Simulation summary

Compound, Case, Functional, Remark, Stable charge with the Fermi level at the VBM of amorphous Hf0.5Zr0.5O2 [e], Stable charge with the Fermi level at the CBM of amorphous Hf0.5Zr0.5O2 [e]
V_O + F near the interface of a-Hf0.5Zr0.5O2 on a-SiO2, "depth in a-Hf0.5Zr0.5O2 = 0.3 Å, relative to interface 1", HISS, one site in one model; shallow levels aren't counted; includes a wider rearrangement of the stack; its depth differs with its charge, 1, -1